Computed values

Calculations on RbNa2GaO3 (Cmcm) with r2SCAN yield a Rb-site Vzz of -10.9 ×10²¹ V/m², an asymmetry parameter η of the Rb EFG tensor of 0.02, a magnitude of CQ(Rb) of 35.2 MHz, a highest pure quadrupole resonance frequency of rubidium of 17.6 MHz, a Na-site Vzz of 0.95 ×10²¹ V/m² and an asymmetry parameter η of the Na EFG tensor of 0.52.